Rb4CmF10 (P-1, triclinic) by DFT (r2SCAN) => net magnetic moment 4 μB per formula unit, spontaneous magnetization 0.16 T
RaFeCm2S5 (I4cm, tetragonal) by DFT (r2SCAN) => net magnetic moment 10 μB per formula unit, spontaneous magnetization 0.56 T